PET-MAD-S 1.6 (machine-learned potential) gives ordered NbAs0.5P0.5 [Pc, no. 7] an energy relative to the ordered Cc structure of 12.35 meV per atom.
Measurements on Mg0.5Zn0.5O (alloy) find a band gap of 4.5 eV (film, metastable solid solution). GW (G₀W₀@PBEsol) predicts that MgZnO2 [P3m1] has a calculated bandgap of 3.53 eV.
PET-OMat-S (machine-learned potential) predicts that WMoN3F3 [Cm, no. 8] (remark: without LO-TO splitting) has a maximum zone-center phonon frequency (no LO-TO splitting) of 893 1/cm.
DFT-r2SCAN gives NaTiMn2F10 [Fdd2, no. 43] a highest spin moment of any atom of 4.200 μ_B.